compound; symmetry; system; theory; remark; result
α-cristobalite SiO2(101) with 4.9 single silanols per nm²; -; "C atom (in C9H22N3, which has no bond to the surface; bonded to 3 H and C; one of 4 alike) of reacted N,N'-diisopropyl-N'',N''-dimethylguanidine (turned into C9H22N3 (with H from the slab, with no bond to the surface)), coverage 0.61 per nm²"; r2SCAN ΔSCF on r2SCAN+rVV10 geometries; "not checked against measurements; other products may be lower"; "core-level C 1s binding-energy shift (relative to C bonded to 3 H and C in gaseous Hguan, a mean over 4 such atoms) 0.64 eV; initial-state part of the C 1s shift (relative to C bonded to 3 H and C in gaseous Hguan, a mean over 4 such atoms) 1.17 eV; final-state (screening) part of the C 1s shift (relative to C bonded to 3 H and C in gaseous Hguan, a mean over 4 such atoms) -0.53 eV"
V_N carrying 2 extra F atoms near the SiO2/GaN(1-100) heterointerface; -; 0.5 Å into the GaN from interface 1; hybrid DFT (HSE06); "one site in one model; its depth differs with its charge; not checked against measurements"; "binding energy (positive if bound) relative to 2 free F atoms (charge -1 before and after) 9.79 eV; binding energy (positive if bound) relative to 2 free F atoms (Fermi level at the CBM of GaN) 9.79 eV"
β-Si3N4(0001) with 6.0 NH2 and 6.0 NH per nm²; -; "band of the twist of NH2 bonded to Hf and Si (mixed with the rock of NH2 bonded to Hf and Si; the 3rd highest in wavenumber of 3 such; one mode per cell) at the reacting site after the step N-H* + HfBr4 → N-HfBr3* + HBr, 1.5 nm² cell"; rev-vdW-DF2; "not checked against measurements; the product may have lower forms; less sure, as it couples to atoms that were held"; infrared intensity (per cell, field normal to the surface) 1.1 km/mol
reaction Ru(C6H6)(tmm)* → Ru(C6H6)* + tmm* on Ru(0001) precovered with 7.5 CO per nm²; -; 1.59 nm² cell, tmm: trimethylenemethane; harmonic transition-state theory on optB88-vdW//rev-vdW-DF2; "the same calculation in rev-vdW-DF2 missed its lab check on clean surfaces' barriers; the path may rise further; only an estimate, as no saddle converged; may be too fast, as any rise to the separated fragments isn't counted"; "log10 of the forward rate constant in s⁻¹ (200 °C) -31.1; log10 of the forward rate constant in s⁻¹ (300 °C) -23.6; log10 of the forward rate constant in s⁻¹ (400 °C) -18.3; log10 of the reaction probability per collision from the gas (300 °C, if the layer doesn't block it) -26.7"
substitutional zinc (Zn_Hf) near the interface in an amorphous HfO2-on-InGaZnO4 stack, both layers amorphous; -; 0.5 Å into the amorphous HfO2 from interface 2, at a site bonded to 8 O; hybrid DFT (HSE06); one site in one model; "net spin moment (charge state -2) 0.00 μB; length of the Zn atom's shortest bond, to O (charge state -2) 1.925 Å; intrinsic atomic orbital (IAO) charge of the Zn atom (charge state -2) 1.51 e"
zinc blende InP; F-43m, no. 216; Li_In, charge -2, Td symmetry, local vibrational mode: the 2nd highest of 3, mostly of atoms other than the defect's Li, in a phonon gap; DFT (r2SCAN); -; "share of the mode's kinetic energy (on a P 2.46 Å from the defect's Li) 0.20; share of the mode's kinetic energy (on a P 2.45 Å from the defect's Li, the highest in share of 3 such) 0.19; share of the mode's kinetic energy (on a P 2.45 Å from the defect's Li, the 2nd highest in share of 3 such) 0.19; share of the mode's kinetic energy (on a P 2.45 Å from the defect's Li, the 3rd highest in share of 3 such) 0.18"
extra O atom at an interstitial site near the amorphous HfO2/amorphous In3GaZn2O8 interface; -; 4.3 Å into the amorphous In3GaZn2O8 from interface 2, bonded to 2 In + 2 Zn at charge +2, bonded to 3 In + 1 Zn at charge -2; hybrid DFT (HSE06); "one site in one model; a metastable level; the glass itself may hold the carrier; includes a wider rearrangement of the stack; not converged with the cell's size; this method missed its lab check; includes rebonding"; "vertical level above valence band of amorphous In3GaZn2O8 (charge -1 to -2) 2.47 eV; relaxation energy after the vertical transition (charge -1 to -2) 1.60 eV; mass-weighted displacement ΔQ between the charge states (-1/-2) 9.2 amu^½ Å"
uncovered (10-10) surface of hexagonal wurtzite-type ZnO; -; ordered monolayer of the carboxylic acid C12H24O2 (R-COOH → RCOO* + H*, R = undecyl, H* on a surface anion); optB88-vdW on rev-vdW-DF2 geometries; this kind of calculation missed its lab check; packing density with the lowest energy per molecule (out of 2.98, 3.98 and 4.47) 2.98 molecules/nm²
amorphous HfO2 with a surface fluorine density of 6.7 nm⁻²; -; "surface Hf atom (bonded to 5 O and F, and to Cl of the adsorbate; 3.4 Å below the adsorbate-free surface's top heavy atom) beside intact adsorbed ZrCl4, coverage 0.84 per nm²"; PBEsol ΔSCF on r2SCAN+rVV10 geometries; "its lab check passed, but had no case like this; one small patch, and a learned potential made the glass; the surface is metastable, as it has a lower form; its calibration, in a metal, may not carry over; a bond of the surface opens; less sure for a transition metal in a compound"; core-level Hf 4f7/2 binding energy (from the vacuum level of the adsorbate-free surface, calibrated to one measured line) 22.09 eV
HfZrO4 (hafnium zirconium oxide); P21, no. 4; Er_Hf, an ordered alloy; DD-RSH-CAM; this method missed its lab check; "highest stable charge 1 e; lowest stable charge -1 e"
transition state 2 of the SiF3-NHSiF3 + OH⁻ reaction in water (Si-N cleavage, silicon nitride cluster model); -; "3 further explicit waters, etchant at 1 mol/L, associative path; at this point: Si-O forms"; ωB97M-V/SMD//B3LYP-D4; -; "Si-N Wiberg bond order (bond to the leaving group) 0.64; intrinsic atomic orbital charge on the central Si 1.96 e; intrinsic atomic orbital charge on the leaving N -1.22 e; Si-O Wiberg bond order (forming bond) 0.09"
reaction Ni(CH2CHCH2)(Cp)* → Ni(cyclo[CCHCHCHCH])(CH2CHCH2)* + H* on Al/Ni-terminated NiAl(110) precovered with 4.3 C2H5 per nm²; -; 0.94 nm² cell; harmonic transition-state theory on rev-vdW-DF2; "this method missed its lab check on clean surfaces' barriers; the layer rearranges into a higher form than its reference, and a lower one may exist; may be too fast, as any rise to the separated fragments isn't counted"; "log10 of the forward rate constant in s⁻¹ (200 °C) 1.5; log10 of the forward rate constant in s⁻¹ (300 °C) 3.3; log10 of the forward rate constant in s⁻¹ (400 °C) 4.6; log10 of the reaction probability per collision from the gas (300 °C, if the layer doesn't block it) -10.5"
N2H4* → NH2NH* + H* on Cp-precovered Ir(111) (1.9 Cp/nm²); -; 1.61 nm² cell; rev-vdW-DF2; the layer has a lower arrangement that the search missed; "N-H distance in the transition state (breaking bond) 1.42 Å; magnitude of the transition state's imaginary frequency (rigid slab) 1122 cm-1; net Bader charge on the adsorbate in the transition state 0.01 e; zero-point correction to the forward barrier -0.19 eV"
an extra Sn atom in amorphous La2O3; -; charge 0, mean over cells' lowest sites; PBEsol on r2SCAN geometries; "not checked against measurements; a learned potential made the glass; the glass settled further in some cells; this method may prefer other sites"; "solution energy (against bulk Sn) 1.42 eV; solution energy (against a free Sn atom) -2.15 eV"
(0001) face of alpha-phase Al2O3, hydroxylated to 5.1 terminally bound and 5.1 bridge-bonded OH per nm²; -; "N atom (in C6H8N, which has no bond to the surface; bonded to 3 H and C; donating 3 H bonds to O) of reacted aniline (turned into C6H8N (with H from the slab, with no bond to the surface)), coverage 0.73 per nm²"; PBEsol ΔSCF on r2SCAN+rVV10 geometries; other products may be lower; core-level N 1s binding energy (from the vacuum level of the adsorbate-free surface, calibrated to one measured line) 406.69 eV
amorphous InZnO_x (In/Zn = 1/2); -; "Zn atom (bonded to 4 O; 3.82 Å from the defect) at an O vacancy with one H 2.5 Å away (charge -1; as H on metal; the missing O was bonded to 1 In and 3 Zn; the metals nearest to the vacant site are In at 1.6 Å, Zn at 1.8 Å, Zn at 1.8 Å, Zn at 2.1 Å and In at 3.4 Å)"; HSE06 on r2SCAN geometries; "such values missed their lab check; a learned potential made the glass; it may ionize in a larger cell; metals trap two of the electrons, and in HSE06 such forms are almost never as stable as charge +1"; quadrupole coupling C_Q of ⁶⁷Zn -21.4 MHz
bare silicon (001) wafer surface, 2×1 reconstructed; -; reaction PH2C(CH3)3(g) → PHC(CH3)3* + H* (dissociative adsorption) at facing atoms of two dimer rows (bare Si and bare Si), 2.36 nm² cell; RPBE//r2SCAN+rVV10; "r2SCAN+rVV10 missed its lab check on barriers; a state with two lone dangling bonds may have a lower, spin-polarized form"; "activation barrier (from the adsorbed state) 0.55 eV; transition-state energy (relative to the separated reactants) -0.28 eV; reverse barrier 0.80 eV"
an extra Sb atom in amorphous W2C; -; relaxed from the largest voids, mean over sites; DFT (r2SCAN); a learned potential made the glass; "Bader charge of Sb (at the easiest hop's saddle) -0.22 e; Bader volume of Sb (at the easiest hop's saddle) 19.4 Å³; magnetic moment of Sb (at the easiest hop's saddle) 0 μB; distance from Sb to its nearest atom (at the easiest hop's saddle) 2.62 Å"
amorphous InZnO_x (In/Zn = 1/1); -; "O atom (neighbours Zn at 1.93 Å (which has 4 O), In at 2.03 Å (4 O), Zn at 2.05 Å (5 O), Zn at 2.08 Å (4 O); 2.42 Å from the defect) at an O vacancy (charge +2; the missing O was bonded to 2 In and 2 Zn; nearest metals In at 2.4 Å, In at 2.7 Å, Zn at 2.7 Å, Zn at 2.7 Å and Zn at 2.7 Å)"; DFT (r2SCAN); "not checked against measurements; a learned potential made the glass; without the cell's charged background, about 0.2 eV higher per unit of positive charge; with the core hole its sign may differ"; "initial-state O 1s binding-energy shift (relative to its element's mean in the defect-free film) 0.65 eV; initial-state O 1s binding-energy shift (relative to the same atom without the defect) 0.74 eV"
the reaction SiH2Cl2* → SiHCl2* + H* on Si-terminated NbSi2(10-12) precovered with 5.2 I per nm²; -; 1.53 nm² cell; harmonic transition-state theory on RPBE//rev-vdW-DF2; "the layer rearranges into a higher form than its reference, and a lower one may exist; the barrier may be far too high, as the top wasn't joined to the reactant; any barrier to entering the layer is left out; no saddle, as the path falls straight to the products"; log10 of the reaction probability per collision from the gas (300 °C, if the layer doesn't block it) -13.5
SiH3 on Si-terminated IrSi(011) (cell axes b < a < c) pre-covered with 15.3 Si/nm²; -; 1.57 nm² cell; RPBE//rev-vdW-DF2; "the same calculation in rev-vdW-DF2 missed its lab check on clean surfaces; the layer is metastable"; formation energy (against SiH4(g) and H2(g)) -0.57 eV
regular O atom (as a self-trapping site) near the interface of amorphous HfO2 on amorphous InGaZn4O7; -; 3.7 Å into the amorphous HfO2 from interface 1, at a site bonded to 2 Hf; TASK; "one site in one model; shallow levels aren't counted"; "stable charge with the Fermi level at the VBM of amorphous InGaZn4O7 2 e; stable charge with the Fermi level at the CBM of amorphous InGaZn4O7 0.00 e"
In3AlAs4 (indium aluminum arsenide); P-43m, no. 215; Ag_In, an ordered alloy, with the pure elements as reservoirs; hybrid DFT (HSE06); not checked against measurements; "formation energy with Fermi level in mid gap 2.29 eV; most stable charge with Fermi level in mid gap -1 e; formation energy with Fermi level at valence band top (charge 0) 2.45 eV; formation energy with Fermi level at valence band top (charge -1) 2.80 eV; formation energy with Fermi level at valence band top (charge -2) 3.56 eV"
P6_3mc ZnO with a substitutional Sc_Zn concentration of 5.9×10²⁰ cm⁻³ (1.39% of Zn sites); -; periodic array of neutral dopants, at the undoped r2SCAN lattice, no spin-orbit coupling; TASK on r2SCAN geometries; the same calculation in HSE06 missed its lab check; "Fermi level above the valence band edge 2.857 eV; rise of the absorption edge 0.883 eV; optical effective mass of the electrons 0.401 m_e; unscreened plasma energy 1.42 eV"
NbC (niobium carbide); Fm-3m, no. 225; silicon diffusion via vacancies, on C's site, paired with a vacancy of C; PBEsol on r2SCAN geometries; "not checked against measurements; the ideal crystal is unstable in this method; activation energies built on it missed their lab check"; "migration barrier (in all three dimensions) 2.42 eV; top of the highest hop in which the guest moves (above the lowest guest-vacancy pair) 2.42 eV"
amorphous multicomponent oxide with In, Ga and Zn cations in a mole ratio of 1:2:1; -; "O atom (bonded to 2 Ga and 1 Zn; 3.82 Å from the defect) at an O vacancy with two H 2.2 and 4.7 Å away (charge +2; as one H on metal and a hydroxyl; the missing O was bonded to 2 In, 1 Ga and 1 Zn; the metals nearest to the vacant site are Zn at 2.0 Å, Ga at 2.1 Å, In at 2.5 Å, In at 2.9 Å and Ga at 3.2 Å)"; DFT (r2SCAN); "such values missed their lab check; a learned potential made the glass"; "quadrupole coupling C_Q of ¹⁷O 5.06 MHz; field-gradient asymmetry η 0.53"
rutile SnO2; -; (Nb_Sn–Zn_Sn) defect complex, charge 0, spin 1/2, about Cs symmetry, nucleus: Sn with 6 O at 2.00 to 2.17 Å, 2.17 Å from the atom with the most spin; DD-PBE0 on HSE06 geometries; the isotropic part lacks core polarization; "isotropic ¹¹⁹Sn hyperfine coupling a 116 MHz; axial ¹¹⁹Sn hyperfine coupling b (A∥ = a + 2b) 6.15 MHz"
Zr(NMe2)4 adsorbed on 4H-SiC(0001), with one H on each top Si atom; -; coverage 1.02 per nm², intact; r2SCAN+rVV10; not checked against measurements; adsorption energy (negative if bound) -0.62 eV
clean Pt(111); -; ordered monolayer of the alkyne C12H5F17 (R-C≡CH → RCC* + ½ H2, R = 1H,1H,2H,2H-perfluorodecyl), 3.75 molecules per nm², 1 per cell; rev-vdW-DF2; not checked against measurements; "reaction energy per molecule (from the uncoated surface and the gas, negative if favourable) -1.81 eV; reaction energy per area (from the uncoated surface and the gas, negative if favourable) -6.8 eV/nm²; work function of the uncoated surface 5.97 eV"
a-ZnSnO3; -; reaction Zn-O + H2O → Zn-OH + H-O of one molecule with one Zn-O bond, at one 2.06 Å bond picked as typical, with the attacked Zn bonded to 5 O, and the leaving O to 2 Sn and 2 Zn at angles of 104°, 109° and 110° to the bond; transition-state theory on r2SCAN+rVV10; "not checked against measurements; a learned potential made the glass; other bonds change too; may be several orders of magnitude too high; the search is unsure in glasses with a metal; the highest of 2 saddles; the H passes by way of another atom; the energy may include a settling of the glass; a higher saddle may lie on the way; no tunnelling or back reaction"; log10 of the rate per bond in s⁻¹ (in equilibrium with the gas at 1 bar, 25 °C) -17.2
gaseous CF3CF2CH3; -; name: 1,1,1,2,2-pentafluoropropane; G0W0@ωB97X-D3(BJ)//ωB97X-D3(BJ); not checked against measurements; binding energy of occupied level 16 (counted from the highest, with levels of like energy grouped) 39.8 eV
a shorted capacitor of tetragonal (P4mm) BaTiO3 (001) between Pt(001) electrodes; -; 17 cation planes thick, ending in TiO2, fcc Pt strained to fit the film, abrupt single-domain model, with Nb in place of all the outermost cations at its top interface, polarized toward the top interface; HSE06 band edges on the r2SCAN+rVV10 line-up; this method missed its lab check; "electron barrier (interface that the polarization points away from) 0.81 eV; electron barrier (interface that the polarization points toward) 1.10 eV; hole barrier (interface that the polarization points away from) 2.53 eV; hole barrier (interface that the polarization points toward) 2.24 eV"